First-principles data

crystal & case & theory & net spin on the atom (in its Voronoi cell) [electrons] & net p spin on the atom (in its PAW sphere) [electrons] & net d spin on the atom (in its PAW sphere) [electrons] & net f spin on the atom (in its PAW sphere) [electrons] \\
\hline
m-hafnium(IV) oxide & F atom occupying an O lattice site complexed with an Y atom occupying a Hf lattice site, charge +1, spin 1/2, on the O site with 3 Hf at a mean 2.08 Å, about C1 symmetry, nucleus: Y with 6 O at 2.15 to 2.40 Å and 1 F at 2.23 Å, part of the defect, 2.4 Å from the atom with the most spin & DFT-HSE06 & 0.001 & 0.002 & -0.001 & 0.001 \\